Ta₃NbC₄ (Pmm2, orthorhombic) by WC → DOS near EF (about ±0.2 eV) 0.844 states/eV per atom
Cu3Au-type MnZn₃, NSP calculation by DFT (PBEsol) (remark: doubtful: it includes the strain energy of another functional's geometry) → ΔE vs. FM start 378.6 meV per Mn atom
Co₆Cu (R3̄m, rhombohedral), biaxial ε∥ = +2%, (0001) plane by DFT (LDA) → DOS near EF (about ±0.2 eV) 1.080 states/eV per atom, spin polarization near the Fermi level -67.22 %, largest on-site spin moment 1.566 μB
HfV3Si8 (Amm2), +0.75% uniaxial strain along [001] by PET-OMat-S (machine-learned potential) → average volume per atom 14.0 Å^3/atom
PdRuSi₂ (Pmc2₁, orthorhombic) by DFT (PBEsol) (remark: doubtful) → DOS near EF (about ±0.2 eV) 0.159 states/eV per atom
Ca₂CoReO₆ (P2₁/c, monoclinic) by PBE+U → lattice constant a 5.406 Å, cell length b 5.644 Å, c-axis length 9.434 Å, β angle of the conventional unit cell 124.7 deg
YSc2Ga2N5 (Imm2), -1.6% uniaxial strain along [001] by PET-OMAD-S+D3(BJ) (machine-learned potential) → strain energy 3.105 meV/atom, uniaxial stress (tension positive) -5.753 GPa
Y2ScInN4 (I4/mmm), +2% biaxial strain in the (110) plane by DFT (PBEsol) → theoretical bandgap energy 0.18 eV
Pd₂GeSi (P2₁, monoclinic), biaxial ε∥ = -0.8%, (001) plane by PET-OMAD-S (machine-learned potential) (remark: doubtful: it relaxed to a cell whose proportions differ from the given one's by over 8%) → strain energy 0.943 meV/atom, mean in-plane stress σ∥ (positive = tensile) -1.146 GPa
gallium telluride (GaTe), sheet, ΔL/L0 = +4% along the in-plane direction orthogonal to a shortest lattice vector, other dimensions clamped by DFT (PBEsol) → mh* (harmonic average over directions) 0.351 m₀, strain energy 7.028 meV/atom, in-plane uniaxial stress (+ tensile, − compressive) 1.506 N/m
Hf₂TiNb₂N₅ (Immm, orthorhombic) by DFT (PBEsol) → DOS near EF (about ±0.2 eV) 0.434 states/eV per atom
CoAl₃ (Pm3̄m, cubic), under uniaxial strain of +1.2% in the [111] direction by DFT (PBEsol) (remark: without LO-TO splitting) → highest Γ-point phonon frequency 415 1/cm
hcp technetium by DFT (PBE) → compression modulus 302 GPa; vs measured: bulk modulus 281 GPa
Cd₃HgS₃Se (P3m1, trigonal) by hybrid DFT (HSE06) → theoretical bandgap energy 1.34 eV
MoAl₄ (Immm, orthorhombic), at 2 GPa by DFT (LDA) → DOS near EF (about ±0.2 eV) 0.618 states/eV per atom, largest on-site spin moment 0.000 μB
FeCoNi₂ (R3̄m, rhombohedral) by DFT (PBEsol) → DOS near EF (about ±0.2 eV) 1.008 states/eV per atom, average Fermi velocity 3.157 10⁵ m/s, spin polarization near the Fermi level -65.02 %, largest on-site spin moment 2.459 μB
WO2, sheet by PBE0@PBE → ionization potential 7.02 eV
HfZr₃Cr₂N₆ (P3̄m1, trigonal) by DFT (PBEsol) → mass density 8.062 g/cc, mean distance to the closest neighbouring atom 2.189 Å, lattice constant a 3.065 Å, c-axis length 16.21 Å, Cr-site bond length averaged over the 6 nearest neighbours 2.123 Å
LiZr₂S₄ (C2/m, monoclinic), biaxial ε∥ = -2.4%, (100) plane by DFT (r2SCAN) → DOS near EF (about ±0.2 eV) 0.298 states/eV per atom, strain energy 13.20 meV/atom, mean in-plane stress σ∥ (positive = tensile) -4.423 GPa
HfZrN₂ (Pmmn, orthorhombic) by DFT (PBEsol) → mass density 10.68 g/cc, mean distance to the closest neighbouring atom 2.249 Å
Mo₇CrN₈ (Cm, monoclinic) by DFT (PBE) → lattice constant a 9.917 Å, cell length b 5.716 Å, c-axis length 5.598 Å, mass density 8.747 g/cc, mean distance to the closest neighbouring atom 2.119 Å, β angle of the conventional unit cell 90.07 deg
CsCl-type IrGa (Pm-3m) by LAK → theoretical bandgap energy 0.00 eV
NiAuSn₈ (C222, orthorhombic), biaxial ε∥ = +3%, (001) plane by DFT (PBE) → DOS near EF (about ±0.2 eV) 0.473 states/eV per atom, mean in-plane stress σ∥ (positive = tensile) 2.004 GPa
Mo₂S₃Se (P3̄m1, trigonal), biaxial ε∥ = +2%, (0001) plane by DFT (LDA) (remark: doubtful) → CBM effective mass 0.75 m₀